Computed values

## amorphous mixed oxide of indium, gallium and zinc in the atomic proportions 2:3:1, In atom (neighbours O at 2.05, 2.09, 2.11, 2.15 and 2.24 Å; nearest metal Ga at 2.95 Å; 2.57 Å from the defect) at an O vacancy with one H 3.0 Å away (charge 0; as H on metal; the missing O was bonded to 2 In, 1 Ga and 1 Zn; the metals nearest to the vacant site are In at 1.9 Å, In at 2.0 Å, In at 2.6 Å, In at 2.9 Å and In at 3.4 Å)
DFT (r2SCAN) results
remark: not checked against measurements; a learned potential made the glass; the structure isn't a minimum in HSE06; this method's Ga and In couplings were 30 to 70% too small in two measured radicals; the isotropic part lacks core polarization; this form is never the stable one in HSE06
isotropic ¹¹⁵In hyperfine coupling: 39.9 MHz
principal ¹¹⁵In hyperfine value (smallest in size): 37.1 MHz
principal ¹¹⁵In hyperfine value (middle in size): 39.3 MHz
principal ¹¹⁵In hyperfine value (largest in size): 43.2 MHz

## a-InGaZnO4 at a low density of 5.24 g/cm³, In atom (neighbours O at 2.01, 2.07, 2.10 and 2.11 Å; nearest metal Zn at 3.02 Å; 4.81 Å from the defect) at an O vacancy holding one H (charge 0; as H on metal; the missing O was bonded to 2 In and 2 Zn; nearest metals Zn at 1.8 Å, Zn at 2.0 Å, Ga at 3.3 Å, In at 3.3 Å and In at 3.4 Å)
HSE06 on r2SCAN geometries results
remark: not checked against measurements; a learned potential made the glass; it may ionize in a larger cell; this method's Ga and In couplings were 30 to 70% too small in two measured radicals; the isotropic part lacks core polarization; this form is never the stable one in HSE06
isotropic ¹¹⁵In hyperfine coupling: 45.6 MHz
principal ¹¹⁵In hyperfine value (smallest in size): 44.9 MHz
principal ¹¹⁵In hyperfine value (middle in size): 45.1 MHz
principal ¹¹⁵In hyperfine value (largest in size): 46.9 MHz